According to HSE, a neutral Ti-on-Hf antisite (site 3 of 3) in Hf5TiN6 (space group P2/m) (24-atom cell, from the pure elements) (remark: doubtful: it includes the strain energy of another functional's geometry) has a formation energy E_f of 0.1 eV.
According to vdW-DF3-opt1, a neutral As-on-P antisite in CaNi4AsP2 (space group P4/mmm) (32-atom cell, from the pure elements) (remark: doubtful: it includes the strain energy of another functional's geometry) has a formation energy E_f of 0.7 eV.
At the HSE level, a neutral vacant lead site (VPb) (site 3 of 4) in Sn3Pb4S7 (space group Cm, no. 8) (42-atom supercell, referenced to the pure elements) (remark: doubtful: it includes the strain energy of another functional's geometry) shows a formation energy E_f of 1.2 eV.
According to LDA, a neutral Sc-on-Sn antisite in Sc3SnN2 (space group P63/mmc) (36-atom cell, from the pure elements) (remark: doubtful: it includes the strain energy of another functional's geometry) has a formation energy E_f of 1.9 eV.
According to HSE, a neutral titanium-on-germanium antisite (TiGe) in Ta2Ti3Ge3 (space group P6_3/mcm, no. 193) (32-atom supercell, referenced to the pure elements) (remark: doubtful: it includes the strain energy of another functional's geometry) has a formation energy E_f of 2.3 eV.
According to GGA-PBEsol, a neutral Sn vacancy (site 3 of 4) in Sn4SiGe5 (space group Cm) (30-atom cell, from the pure elements) has a formation energy E_f of 1.4 eV.
At the HSE level, a neutral vacant iodine site (VI) in LiH2SeI (space group Pmma, no. 51) (40-atom supercell, referenced to the pure elements) shows a formation energy E_f of 2.8 eV.
At the r2SCAN+D4 level, a neutral selenium-on-sulfur antisite (SeS) (site 4 of 5) in ZnCd5S5Se (space group Cm, no. 8) (36-atom supercell, referenced to the pure elements) shows a formation energy E_f of 0.2 eV.